* ditantalum nitride (110) surface (space group I4₁/amd), 7.7 Å slab: optB86b-vdW work function 3.92 eV
* FeSi-type RuSi (space group P213), (001) surface, 11.7 Å film: PBE+D2 work function 4.61 eV
* MoP (space group P-6m2), (11-20) surface, 9.6 Å film: RPBE work function 4.43 eV
* α-CrSr₂O₄ (001) surface, 19.1 Å slab: DFT-r2SCAN work function 3.16 eV
* Co₂FeMn (010) surface (space group Imm2), 6.0 Å slab: DFT-PBE work function 4.51 eV
* Ta₂HfSi₆ (001) surface (space group C222), 6.6 Å slab: DFT-r2SCAN work function 4.11 eV
* Ni₂PtFe (110) surface (space group Pmmm), 6.4 Å slab: DFT-PBE work function 5.11 eV
* rutile vanadium dioxide (100) surface (space group P4₂/mnm), 4.6 Å slab: DFT-PBE (remark: doubtful) work function 5.13 eV; vs experimental value: VO2 (P21/c): work function 4.81 eV
* ReMoS₂Se₂ (space group Cm), 2D sheet, number of layers: 2: DFT (LDA) (remark: doubtful) work function 4.70 eV
* IrCoGeSi (space group P21), (100) surface, 9.2 Å film: r²SCAN+rVV10 work function 4.69 eV
* MoW₂TaN₄ (112̄0) surface (space group P3m1), 5.7 Å slab: DFT-PBE work function 4.28 eV
* Pb₃S₂Se (001) surface (space group Immm), 6.3 Å slab: DFT-PBEsol work function 4.25 eV
* Co, (110) film, about 9 Å thick: DFT-PBE work function 4.45 eV
* hcp metallic rhodium (101̄1) surface (space group P6₃/mmc), 12.3 Å slab: DFT-PBEsol work function 5.22 eV; vs experimental value: Rh (fcc, Fm-3m): work function 4.75 eV (polycrystal)
* CuAgO₄ (110) surface (space group Imma), 6.1 Å slab: PBE+D3(BJ) work function 7.02 eV
* NbSe2 (space group P63/mmc), sheet, 2 layers: PBE+D3(BJ) (remark: doubtful) work function 5.54 eV